Simulation summary

NbV3O10 [Pm, no. 6]
functional: r²SCAN
mean electron effective mass: 1.24 m_e

Y2GaN3 [R3, no. 146]
functional: GGA-PBE
mean electron effective mass: 0.33 m_e

Na2ZnSnO4 [C2/m, no. 12]
functional: GGA-PBEsol
mean electron effective mass: 0.30 m_e

K2Sn2AsSb [P3m1]
functional: GGA-PBE
remark: doubtful: the gap is so narrow that the bands may be inverted
mean electron effective mass: 0.60 m_e